{"compound": "trigonal Ge2 Pb3 Si1(112̄0) slab", "space_group": "P3m1, #156", "system": "thickness t = 6.8 Å", "method": "DFT (PBE)", "mean nearest-neighbour distance [Å]": 2.708, "distance between the top and bottom atomic planes of the slab [Å]": 5.423, "minimum nearest-neighbour distance [Å]": 2.331}
{"compound": "orthorhombic titanium monosilicide(010) slab", "space_group": "Cmmm, #65", "system": "thickness t = 10.3 Å", "method": "DFT (PBE)", "WF [eV]": 3.66}